Computed values

Formula & Space group & System & Theory & Remark & Workfunction [eV] & measured \\
\hline
AuAgCu2 & Pmmm & (110) surface, 4.4 Å film & HSE06 & doubtful & 4.8 & - \\
hcp titanium(10-11) surface & - & film thickness 15.4 Å & PBEsol & - & 4.1 & Ti (P63/mmc): work function = 4.33 eV (approximate) \\
LiRuO3 & P21/m & (001) surface, 14.2 Å film & HSE06 & - & 6.4 & - \\
TaSSe & R3m & 2D sheet, 2-layer slab & r2SCAN+rVV10 & doubtful & 5.9 & - \\
TaIrRh(10-10) surface & P6_3/mmc & film thickness 11.4 Å & PBEsol & - & 4.0 & - \\
PdNi4(110) surface & I4/m & film thickness 12.0 Å & HSE06 & - & 4.1 & - \\
CaSc2Zn9(100) surface & C2/m & film thickness 4.3 Å & HSE06 & - & 3.8 & - \\
Ta6Nb(100) surface & C2/m & film thickness 5.1 Å & PBEsol & - & 4.2 & - \\
Ti5Si(10-10) surface & R32 & film thickness 7.2 Å & BEEF-vdW & - & 3.6 & - \\
LaZnAs2 & - & film, in (100) orientation,, thickness t ≈ 8 Å (ordered-cell indices), Ag substitution at the outermost Zn sites & r2SCAN & - & 3.6 & - \\
V6Ga2C(101) surface & I4/mmm & film thickness 17.6 Å & SG4 & - & 4.3 & - \\
Mn3Fe4Co2Ni(110) surface & Pmmm & film thickness 8.0 Å & vdW-DF2 & doubtful & 5.3 & - \\
Sr2IrZn(11-20) surface & R3m & film thickness 10.8 Å & PBEsol & - & 3.0 & - \\
Sc4Rh3Cu & P4/mmm & (110) surface, 4.5 Å film & PBEsol & - & 3.7 & - \\
Fe3CoNi & P4mm & (110) surface, 6.9 Å film & vdW-DF-C09 & - & 4.5 & - \\
TiNiAl2(110) surface & P4/mmm & film thickness 10.0 Å & MS1 & - & 4.4 & - \\